First-principles data

r2SCAN+rVV10 run on lone tungsten atom on copper (100) carrying 25% of a monolayer of oxygen (remark: not checked against measurements; a lower site may have been missed; the adatom is metastable, as it's lower once it enters or rearranges the surface; it may sink or react before it hops; the added element's arrangement is assumed) finished: hopping diffusion barrier in the easiest direction = 0.407 eV
RPBE run on single W adatom on one pseudomorphic layer of Cu grown on Rh(111) (remark: not checked against measurements; the adatom is metastable, as it's lower once it enters or rearranges the surface; it may sink or react before it hops; it's partly embedded in the top layer; the added element's arrangement is assumed) finished: hopping diffusion barrier in the easiest direction = 1.405 eV, barrier for exchange with a surface atom = 0.001 eV
GGA-PBEsol run on one Ti atom adsorbed on a monolayer of h-BN (remark: the same calculation in r2SCAN+rVV10 missed its lab check on barriers) finished: hopping diffusion barrier in the easiest direction = 0.280 eV
rev-vdW-DF2 run on single Pt adatom on one-layer WS₂ (remark: the same calculation in r2SCAN+rVV10 missed its lab check on barriers) finished: hopping diffusion barrier in the easiest direction = 0.498 eV
HSE06//r2SCAN+rVV10 run on single Nb adatom on clean AlN(101̄0) (remark: the same calculation in r2SCAN+rVV10 missed its lab check on barriers; assumes that the spin changes freely along the path; functionals disagree on its spin) finished: hopping diffusion barrier in the easiest direction = 0.679 eV, hopping diffusion barrier in the second easiest direction = 2.179 eV
GGA-PBEsol run on isolated Ru adatom on Au(111) under 1.5% biaxial compressive strain (remark: not checked against measurements) finished: hopping diffusion barrier in the easiest direction = 0.085 eV
GGA-PBEsol run on isolated Ir adatom on Al(111) under 3% biaxial compressive strain (remark: not checked against measurements) finished: hopping diffusion barrier in the easiest direction = 0.201 eV, barrier for exchange with a surface atom = 0.521 eV
GGA-PBEsol run on Ni/W(211) (single adatom) (remark: the same calculation in r2SCAN+rVV10 missed its lab check on barriers; the search for paths was incomplete) finished: hopping diffusion barrier in the easiest direction = 0.501 eV, hopping diffusion barrier in the second easiest direction = 1.287 eV
r2SCAN+rVV10 run on isolated P adatom on a 1T-PtSe₂ monolayer (remark: this method missed its lab check on barriers; the adatom is metastable, as it's lower once it enters or rearranges the surface; it may sink or react before it hops) finished: hopping diffusion barrier in the easiest direction = 1.129 eV
r2SCAN+rVV10 run on one Ag atom adsorbed on clean p(2×2)-reconstructed Si(100) with asymmetric dimers (remark: this method missed its lab check on barriers) finished: hopping diffusion barrier in the easiest direction = 0.508 eV
rev-vdW-DF2 run on a single Pd adatom on θ-TaN(0001), with a full layer of NH in the places of the next N (remark: the same calculation in r2SCAN+rVV10 missed its lab check on barriers; an idealized termination) finished: hopping diffusion barrier in the easiest direction = 0.093 eV
rev-vdW-DF2 run on a single Y adatom on bare β-Mo2N(001) (remark: the same calculation in r2SCAN+rVV10 missed its lab check on barriers) finished: hopping diffusion barrier in the easiest direction = 0.611 eV
RPBE run on Cl/Os(0001) (single adatom) (remark: the same calculation in r2SCAN+rVV10 missed its lab check on barriers) finished: hopping diffusion barrier in the easiest direction = 0.153 eV
r2SCAN+rVV10 run on isolated B adatom on a 1T-SnS₂ monolayer (remark: this method missed its lab check on barriers; may depend on the cell and k-mesh) finished: hopping diffusion barrier in the easiest direction = 2.174 eV
GGA-PBEsol run on N/Zr(0001) (single adatom) (remark: the same calculation in r2SCAN+rVV10 missed its lab check on barriers; the adatom is metastable, as it's lower once it enters or rearranges the surface) finished: hopping diffusion barrier in the easiest direction = 0.761 eV
RPBE run on Ti/Pt(100) (single adatom) (remark: the same calculation in r2SCAN+rVV10 missed its lab check on barriers; the adatom is metastable, as it's lower once it enters or rearranges the surface) finished: hopping diffusion barrier in the easiest direction = 1.314 eV, barrier for exchange with a surface atom = 0.382 eV
RPBE run on a single Al adatom on bare ZrN(100) (remark: the same calculation in r2SCAN+rVV10 missed its lab check on barriers; the program warned about an electronic state) finished: hopping diffusion barrier in the easiest direction = 1.044 eV
GGA-PBEsol run on isolated Mo adatom on Ag(111) under 1.5% biaxial compressive strain (remark: not checked against measurements) finished: hopping diffusion barrier in the easiest direction = 0.033 eV
GGA-PBEsol run on isolated Pt adatom on a 1T-PtS₂ monolayer (remark: the same calculation in r2SCAN+rVV10 missed its lab check on barriers) finished: hopping diffusion barrier in the easiest direction = 0.100 eV
r2SCAN+rVV10 run on a single Al adatom on Pd(100) (remark: this method missed its lab check on barriers; the slab's magnetism may be an artefact) finished: hopping diffusion barrier in the easiest direction = 1.203 eV, barrier for exchange with a surface atom = 0.603 eV
rev-vdW-DF2 run on single Au adatom on clean InP(110) (remark: the same calculation in r2SCAN+rVV10 missed its lab check on barriers) finished: hopping diffusion barrier in the easiest direction = 0.118 eV, hopping diffusion barrier in the second easiest direction = 0.870 eV
r2SCAN+rVV10 run on isolated Ni adatom on clean wurtzite ZnO(101̄0) (remark: this method missed its lab check on barriers; the adatom is metastable, as it's lower once it enters or rearranges the surface) finished: hopping diffusion barrier in the easiest direction = 0.314 eV, hopping diffusion barrier in the second easiest direction = 1.319 eV
GGA-PBEsol run on individual Ni adatom on Ir(111) at +1.5% (tensile) in-plane biaxial strain (remark: not checked against measurements; functionals disagree on its spin) finished: hopping diffusion barrier in the easiest direction = 0.270 eV
GGA-PBEsol run on Pt/Nb(110) (single adatom) (remark: the same calculation in r2SCAN+rVV10 missed its lab check on barriers) finished: hopping diffusion barrier in the easiest direction = 0.575 eV